| crystal | space group | case | functional | remark | electron affinity [eV] |
|---|---|---|---|---|---|
| As1 P3 | Cm | atomically thin sheet, 4 layers | DFT-LDA | doubtful | 5.29 |
| MgCd4Te5 | R3m | (11-20) surface, 9.2 Å film | DFT (PBEsol) | - | 3.78 |
| Rb2TeO2F4 | C2/m | (110) surface, 10.4 Å film | r2SCAN+D4 | - | 1.93 |
| Mg2 S1 Te1 | R3m | (11$\bar{2}$0) surface, 8.5 Å film | WC | - | 3.42 |
| Hf3PtSe8 | C2/m | sheet, 2 layers | r2SCAN+D3(BJ)-ATM | - | 4.94 |
| As1 Ge3 P2 | C2/m | atomically thin sheet, 2 layers | r2SCAN+D3(BJ) | - | 3.98 |
| In2 S5 Si2 Te1 | - | atomically thin sheet | HSEsol | doubtful | 4.27 |
| In2 P1 Sb1 | Cm | (010) surface, 10.9 Å film | DFT-LDA | - | 4.17 |
| Cd1 Hg1 S1 Se1 | Pmn2$_1$ | (100) surface, 8.5 Å film | HISS | - | 4.24 |
| Al2 As1 P1 | R$\bar{3}$m | (11$\bar{2}$0) surface, 3.6 Å film | r2SCAN meta-GGA | - | 4.28 |
| Ge1 K1 N1 O1 | Pca2$_1$ | (100) surface, 11.5 Å film | DFT (PBEsol) | - | 2.50 |
| Mo1 O2 | - | (111)-oriented slab, about 8 Å thick | DFT (PBEsol) | - | 4.52 |